{"formula": "triclinic SnHfSiGeO7", "sg": "P1, No. 1", "case": "-1.2% uniaxial strain parallel to [001]", "xc": "sX-LDA", "calculated electronic band gap [eV]": 3.79}
{"formula": "Mg2TeSe", "sg": "P4/mmm", "case": "3 + 3 superlattice", "xc": "MS-PBEl", "volume per atom [Å^3/atom]": 23.9}
{"formula": "tetragonal RhIr2Al3", "sg": "P4/mmm, No. 123", "case": "constrained to the RhNi2Al3 lattice", "xc": "PBEsol", "ab-plane electron-phonon resistivity at 300 K [μΩ cm]": 4.327, "phonon-limited electrical resistivity ρc at 300 K [μΩ cm]": 3.932, "λep": 0.124, "electron mean free path λ (300 K) [nm]": 89.57}
{"formula": "hexagonal Zn7Al", "sg": "P-6m2, No. 187", "xc": "PET-MAD-S 1.6 (machine-learned potential)", "lowest optical phonon frequency at Γ (imaginary shown as negative) [cm⁻¹]": -35.00}